Simulation summary

Q: What does PBEsol+D3 give for orthorhombic ordered LiBr₀.₅Cl₀.₅ (Imma, no. 74) (remark: doubtful: it includes the strain energy of another functional's geometry)?
A: The total energy with respect to the P4/mmm-ordered phase is -2.741 meV per atom.

Q: What does DFT-PBEsol give for ScAlN2 (R-3m)?
A: The total energy with respect to the P4/mmm-ordered phase is -99.07 meV per atom.

Q: What does PBE+D3(BJ) give for cubic ordered Al₀.₅In₀.₅ (Fd3̄m, no. 227) (remark: doubtful: it includes the strain energy of another functional's geometry)?
A: The total energy with respect to the P4/mmm-ordered phase is 12.13 meV per atom.

Q: What does DFT (LDA) give for cubic HfNbC₂ (Fd3̄m, no. 227) (remark: doubtful: it includes the strain energy of another functional's geometry)?
A: The total energy with respect to the P4/mmm-ordered phase is -17.80 meV per atom.

Task: estimate the DFT-PBE result for orthorhombic Hf₂RuNi (Cmmm, no. 65) (remark: doubtful).
Answer: total energy with respect to the P4/mmm-ordered phase 4.002 meV per atom

Q: What does LDA (VWN) give for cubic Nb₂CN (Fd3̄m, no. 227) (remark: doubtful: it includes the strain energy of another functional's geometry)?
A: The total energy with respect to the P4/mmm-ordered phase is -19.22 meV per atom.

Task: estimate the DFT (r2SCAN) result for rhombohedral SnPbS₂ (R3̄m, no. 166) (remark: doubtful: it includes the strain energy of another functional's geometry).
Answer: total energy with respect to the P4/mmm-ordered phase -0.067 meV per atom

Task: estimate the revPBE result for tetragonal ordered PbS₀.₂₅Se₀.₇₅ (I4/mmm, no. 139) (remark: doubtful: it includes the strain energy of another functional's geometry).
Answer: total energy with respect to the P4/mmm-ordered phase 0.065 meV per atom